Calculated properties

Within binary-encounter-Bethe (BEB) theory on Hartree-Fock orbitals with an ωB97M-V threshold, gaseous Ta(OH)4 (name: tetrahydroxotantalum) (remark: not checked against measurements; Hartree-Fock's electronic state may differ from DFT's) is found to have an electron-impact total ionization cross section (TICS) at 8 eV of 0.136 Å², an electron-impact total ionization cross section (TICS) at 10 eV of 0.388 Å², an electron-impact total ionization cross section (TICS) at 12 eV of 0.602 Å², an electron-impact total ionization cross section (TICS) at 15 eV of 1.24 Å², an electron-impact total ionization cross section (TICS) at 20 eV of 3.34 Å² and an electron-impact total ionization cross section (TICS) at 30 eV of 6.79 Å².
Within ωB97M-V//ωB97X-D3(BJ), the gas-phase dissociative electron attachment e⁻ + NMe3 → NMe2 + CH3⁻ (parent molecule: trimethylamine) (remark: not checked against measurements) is found to have a thermodynamic threshold energy at 0 K of 3.23 eV.